Calculated properties

Ag3Mn3Se8V (R-3m) was studied in DFT (r2SCAN), where its E_form equals -0.58 eV atom⁻¹.
Within r²SCAN+rVV10, C12H22N2O2S2 (P-1) is found to have a hole mass m_h at 13 degrees from [101] of 3.9 mₑ, a hole mass m_h at 19 degrees from [1−10] of 14 mₑ and a hole mass m_h at 29 degrees from [11−1] of 25 mₑ.
B2BaO6Pb (R-3) was studied in hybrid DFT (HSE06), where its calculated smallest direct band-gap energy E_g,dir equals 4.08 eV, its calculated band gap with SOC equals 3.56 eV and its calculated minimum direct band gap with spin-orbit coupling equals 4.11 eV.
MgAg5Al2 (I4/mmm) was studied in DFT (r2SCAN), where its DOS at the Fermi level equals 0.21 per eV per atom.
Within r²SCAN+rVV10, ordered TaTe1.5Se0.5 (P-6m2) is found to have a ρλ along the worst axis of 197 ×10⁻¹⁶ Ω m² and a current spin polarization of -10 %.
Cr2Pd8As (Immm) was studied in DFT (r2SCAN), where its mean Bader charge on chromium atoms equals 0.99 e, its mean Bader charge on palladium atoms equals -0.28 e and its mean Bader charge on arsenic atoms equals 0.29 e.
BiScTeY (R3m) was studied in r²SCAN+rVV10, where its colour parameter L* equals 67, its CIELAB a* equals 4, its CIELAB yellow-blue coordinate b* equals 0.00 and its chroma C* equals 4.
Within r²SCAN+rVV10, GaNaSSe (I2_12_12_1) is found to have a sulfur 3p band centre (filled states only, valence band top at zero) of -1.96 eV.
BaGeMg2Zn (I4mm) was studied in DFT (r2SCAN), where its bare Drude plasma energy equals 3.78 eV, its smallest eigenvalue of the unscreened plasma frequency tensor equals 3.42 eV, its lowest plasmon energy equals 11.05 eV, its plasmonic figure of merit −ε′/ε″ at 633 nm equals 0.16, its absorptance averaged over the solar spectrum in the opaque limit equals 47 % and its light transmittance τ_v of a 10 nm layer equals 27 %.
Within r²SCAN+rVV10, NbNiSe3 (P2_1/m) is found to have an E_form of -0.66 eV atom⁻¹.
Mn2NiSi (I-4m2) was studied in r²SCAN+SOC, where its Ni orbital moment for magnetization along the c axis equals 0.002 μB and its orbital magnetic moment of nickel with spins along the a axis equals 0.000 μB.
Within DFT (r2SCAN), Mg2Mn3S8Ti (C2/m) is found to have a Ti quadrupolar coupling magnitude of 13.6 MHz and a highest nuclear quadrupole resonance frequency of titanium of 2.91 MHz.